First-principles data

amorphous InGaZnO4 of low density (5.24 g/cm³), Ga atom (bonded to 4 O; 3.26 Å from the defect) at an O vacancy holding one H (charge +1; as H on metal; the missing O was bonded to 2 In and 1 Ga; nearest metals Ga at 1.8 Å, In at 2.3 Å, In at 2.4 Å, Ga at 3.3 Å and In at 3.4 Å) by r²SCAN (remark: such values missed their lab check; a learned potential made the glass) -> ⁷¹Ga NMR quadrupolar coupling parameter C_Q -20.4 MHz, EFG asymmetry parameter η 0.72